Calculated properties

Task: estimate the DFT-r2SCAN result for Ni8HgCdZn5Al2 [I4mm].
Answer: mean surface energy of the equilibrium shape 1.12 J/m², share of the equilibrium shape on its main form of face 48 %, flatness of the equilibrium shape 2.1, elongation of the equilibrium shape 1, sphericity of the equilibrium shape 0.81 and formation energy of a 5 nm particle -0.154 eV per atom

Q: What does r2SCAN+rVV10 give for sodium disilicate [P2/c, #13]?
A: The mean surface energy of the equilibrium shape is 0.54 J/m², the share of the equilibrium shape on its main form of face is 41 %, the flatness of the equilibrium shape is 1.1, the elongation of the equilibrium shape is 3.01, the sphericity of the equilibrium shape is 0.74 and the formation energy of a 5 nm particle is -2.661 eV per atom.

Task: estimate the DFT-r2SCAN result for tin dioxide [P321, #150].
Answer: mean surface energy of the equilibrium shape 1.47 J/m², share of the equilibrium shape on its main form of face 49 %, flatness of the equilibrium shape 1.07, elongation of the equilibrium shape 1, sphericity of the equilibrium shape 0.95 and formation energy of a 5 nm particle -1.677 eV per atom

Task: estimate the DFT-r2SCAN result for B12 Ba2 K1 Li1 Se2 [C222₁, #20].
Answer: mean surface energy of the equilibrium shape 0.80 J/m², share of the equilibrium shape on its main form of face 59 %, flatness of the equilibrium shape 3.44, elongation of the equilibrium shape 1.01, sphericity of the equilibrium shape 0.72 and formation energy of a 5 nm particle -0.545 eV per atom

Q: What does r2SCAN+rVV10 give for B1 Cs3 Ga2 S4 Te2 [C2/c, #15]?
A: The mean surface energy of the equilibrium shape is 0.21 J/m², the share of the equilibrium shape on its main form of face is 30 %, the flatness of the equilibrium shape is 1.11, the elongation of the equilibrium shape is 1.81, the sphericity of the equilibrium shape is 0.88 and the formation energy of a 5 nm particle is -0.951 eV per atom.

Task: estimate the DFT-r2SCAN result for Hf2 S12 Sn1 V5 [P-1, #2].
Answer: mean surface energy of the equilibrium shape 0.29 J/m², share of the equilibrium shape on its main form of face 69 %, flatness of the equilibrium shape 4.01, elongation of the equilibrium shape 1.04, sphericity of the equilibrium shape 0.65 and formation energy of a 5 nm particle -1.247 eV per atom

Q: What does r2SCAN+rVV10 give for Cu9 Rb1 Sn4 [R-3m, #166] (remark: with most of the surface rearranged)?
A: The mean surface energy of the equilibrium shape is 0.74 J/m², the share of the equilibrium shape on its main form of face is 49 %, the flatness of the equilibrium shape is 1.78, the elongation of the equilibrium shape is 1, the sphericity of the equilibrium shape is 0.86 and the formation energy of a 5 nm particle is 0.133 eV per atom.

Task: estimate the DFT-r2SCAN result for Ge1 O6 Ti2 [I4/m, #87].
Answer: mean surface energy of the equilibrium shape 0.70 J/m², share of the equilibrium shape on its main form of face 73 %, flatness of the equilibrium shape 1, elongation of the equilibrium shape 2.11, sphericity of the equilibrium shape 0.81 and formation energy of a 5 nm particle -2.703 eV per atom

Q: What does r2SCAN+rVV10 give for La27As22Te7 [C2/m]?
A: The mean surface energy of the equilibrium shape is 0.53 J/m², the share of the equilibrium shape on its main form of face is 49 %, the flatness of the equilibrium shape is 2.19, the elongation of the equilibrium shape is 1.17, the sphericity of the equilibrium shape is 0.74 and the formation energy of a 5 nm particle is -1.650 eV per atom.

Task: estimate the DFT-r2SCAN result for N4 O1 Sr4 U1 [I4/m, #87] (face: (0 0 1)).
Answer: mean surface energy of the equilibrium shape 0.77 J/m², share of the equilibrium shape on its main form of face 50 %, flatness of the equilibrium shape 1.23, elongation of the equilibrium shape 1, sphericity of the equilibrium shape 0.83 and formation energy of a 5 nm particle -1.498 eV per atom

Q: What does DFT-r2SCAN give for Sm2Ni2Si2I [P-4m2]?
A: The mean surface energy of the equilibrium shape is 0.67 J/m², the share of the equilibrium shape on its main form of face is 53 %, the flatness of the equilibrium shape is 2.82, the elongation of the equilibrium shape is 1, the sphericity of the equilibrium shape is 0.78 and the formation energy of a 5 nm particle is -0.820 eV per atom.

Q: What does r2SCAN+rVV10 give for KNaBa5Sc4Sn4 [I4mm]?
A: The mean surface energy of the equilibrium shape is 0.39 J/m², the share of the equilibrium shape on its main form of face is 59 %, the flatness of the equilibrium shape is 2.91, the elongation of the equilibrium shape is 1, the sphericity of the equilibrium shape is 0.76 and the formation energy of a 5 nm particle is -0.405 eV per atom.

Task: estimate the DFT-r2SCAN result for praseodymium aluminate [Pm-3m, #221].
Answer: mean surface energy of the equilibrium shape 1.74 J/m², flatness of the equilibrium shape 1, elongation of the equilibrium shape 1, sphericity of the equilibrium shape 0.97 and formation energy of a 5 nm particle -3.401 eV per atom

Task: estimate the DFT-r2SCAN result for Sc7Hg4B12 [P-3m1].
Answer: mean surface energy of the equilibrium shape 0.75 J/m², share of the equilibrium shape on its main form of face 73 %, flatness of the equilibrium shape 5.49, elongation of the equilibrium shape 1 and formation energy of a 5 nm particle -0.605 eV per atom

Q: What does DFT-r2SCAN give for B3 Hf2 Pb1 [P-6m2, #187]?
A: The mean surface energy of the equilibrium shape is 0.41 J/m², the share of the equilibrium shape on its main form of face is 87 %, the flatness of the equilibrium shape is 12.53, the elongation of the equilibrium shape is 1 and the sphericity of the equilibrium shape is 0.39.

Q: What does r2SCAN+rVV10 give for Al8 La5 Na1 Sr2 Zn16 [P4/mmm, #123]?
A: The mean surface energy of the equilibrium shape is 0.67 J/m², the share of the equilibrium shape on its main form of face is 61 %, the flatness of the equilibrium shape is 3.37, the elongation of the equilibrium shape is 1, the sphericity of the equilibrium shape is 0.73 and the formation energy of a 5 nm particle is -0.249 eV per atom.

Q: What does DFT-r2SCAN give for Cs1 Ge2 Mn6 [P4/mmm, #123]?
A: The mean surface energy of the equilibrium shape is 0.56 J/m², the share of the equilibrium shape on its main form of face is 57 %, the flatness of the equilibrium shape is 3.14, the elongation of the equilibrium shape is 1, the sphericity of the equilibrium shape is 0.75 and the formation energy of a 5 nm particle is 0.061 eV per atom.

Q: What does DFT-r2SCAN give for La2Zr3N6 [C2/m]?
A: The mean surface energy of the equilibrium shape is 0.90 J/m², the share of the equilibrium shape on its main form of face is 54 %, the flatness of the equilibrium shape is 1.04, the elongation of the equilibrium shape is 1.02, the sphericity of the equilibrium shape is 0.86 and the formation energy of a 5 nm particle is -1.562 eV per atom.

Q: What does DFT-PBEsol give for MgTi2N3 [P-3m1]?
A: The mean surface energy of the equilibrium shape is 1.32 J/m², the share of the equilibrium shape on its main form of face is 100 %, the flatness of the equilibrium shape is 1, the elongation of the equilibrium shape is 1.02, the sphericity of the equilibrium shape is 0.81 and the formation energy of a 5 nm particle is -1.505 eV per atom.

Q: What does DFT-r2SCAN give for Hf6Ta2PbSnB14 [P3m1]?
A: The mean surface energy of the equilibrium shape is 0.49 J/m², the share of the equilibrium shape on its main form of face is 87 % and the elongation of the equilibrium shape is 1.

Task: estimate the DFT-r2SCAN result for Sb3 Ta1 Zr5 [Immm, #71].
Answer: mean surface energy of the equilibrium shape 1.37 J/m², share of the equilibrium shape on its main form of face 50 %, flatness of the equilibrium shape 1.05, elongation of the equilibrium shape 1.07, sphericity of the equilibrium shape 0.91 and formation energy of a 5 nm particle -0.425 eV per atom

Q: What does DFT-r2SCAN give for HfZrO4 [P-4m2]?
A: The mean surface energy of the equilibrium shape is 1.37 J/m², the share of the equilibrium shape on its main form of face is 64 %, the flatness of the equilibrium shape is 1.17, the elongation of the equilibrium shape is 1, the sphericity of the equilibrium shape is 0.91 and the formation energy of a 5 nm particle is -3.608 eV per atom.

Task: estimate the r2SCAN+rVV10 result for KBa₄C₁₂H₈ [P3m1, #156].
Answer: mean surface energy of the equilibrium shape 0.35 J/m², share of the equilibrium shape on its main form of face 85 %, flatness of the equilibrium shape 11.20, elongation of the equilibrium shape 1 and sphericity of the equilibrium shape 0.41

Task: estimate the r2SCAN+D4 result for Bi3 Sb1 [R-3m, #166].
Answer: mean surface energy of the equilibrium shape 0.34 J/m², share of the equilibrium shape on its main form of face 58 %, flatness of the equilibrium shape 1.47, elongation of the equilibrium shape 1, sphericity of the equilibrium shape 0.86 and formation energy of a 5 nm particle 0.104 eV per atom